Calculated properties

GGA-PBEsol gives interstitial gallium (Ga_i) in monoclinic ZrO2 (in the lowest-lying minimum on its diffusion path) (remark: a rival form or path lies close; not checked against measurements) an Ω_rel for q = +3 with EF at the valence-band maximum of 7.0 Å³ and a relaxation volume of the defect with charge +3, electron chemical potential at the CBM of 9.8 Å³.

rev-vdW-DF2 with HSE06 band edges predicts that a molybdenum substitutional on boron (Mo_B) in monoclinic Al7BN8 (Cm) (ordered compound, μi set to the pure elements) (remark: not checked against measurements) has an E_form (EF at midgap) of 2.16 eV and a lowest-formation-energy charge state at midgap of 1 e.

RPBE-D3//r2SCAN+rVV10 gives MoO2Cl2 adsorbate on a clean InP(110) substrate (molecular adsorption, coverage 0.68 nm⁻²) (remark: the same calculation in r2SCAN+rVV10 missed its lab check) an E_slab+ads − E_slab − E_ads,free of -1.37 eV.

HSE predicts that Co on Hf's site in monoclinic HfO2 (P21/c) (charge +2, spin 3/2, about C1 symmetry, nucleus: O with 1 Co at 1.93 Å and 3 Hf at 2.22 to 2.67 Å, 1.93 Å from the atom with the most spin) (remark: a lower, rearranged state exists; the ground state is unsure) has an oxygen-17 hyperfine interaction tensor eigenvalue closest to zero of 1.82 MHz, a ¹⁷O HFC principal value Aii (second largest in magnitude) of -3.83 MHz, a ¹⁷O principal hyperfine coupling constant (largest in magnitude) of -22.9 MHz and a core-polarisation term of the isotropic ¹⁷O HFCC of 5.85 MHz.